With HSE06 hybrid DFT, we obtain for selenium on the oxygen site in cubic In2O3 (charge +4, Se relaxed off the site, like an interstitial beside a vacancy) a Se self-force constant along the softest principal axis of 9.3 eV/Å², an on-site IFC of Se (intermediate axis) of 25.9 eV/Å² and a largest eigenvalue of the on-site force-constant matrix of Se of 31.9 eV/Å².